Calculated properties

- slab model of the antipolar orthorhombic Pbca ZrO2 (011) surface (free-standing, 7 cation layers), indices based on a 10.1 × 5.3 × 5.1 Å unit cell, bare surfaces: one-shot HSE06 on r²SCAN+rVV10 orbitals and geometries (remark: not checked against measurements; the k-mesh can miss a band edge) EA (bulk band edge, mean of both faces) 2.11 eV
- a free-standing (001) film of 6 cation layers cut from tetragonal (P42/nmc) Hf0.5Zr0.5O2, indexed on a 3.6 × 3.6 × 5.2 Å cell, Hf and Zr in alternate planes, with 1 × (O replaced by NH) on each face per 26 Å² cell: r²SCAN+rVV10 (remark: not checked against measurements; sensitive to the arrangement of H; the k-mesh can miss a band edge) EA (bulk band edge, mean of both faces) 2.41 eV
- vacuum-separated HfO2 (010) slab containing 8 cation planes and constructed from the non-centrosymmetric orthorhombic structure (space group Pca2_1), polar axis along c, clean surfaces: HSE06 on r²SCAN+rVV10 geometries (remark: not checked against measurements; the k-mesh can miss a band edge) EA (bulk band edge, mean of both faces) 2.39 eV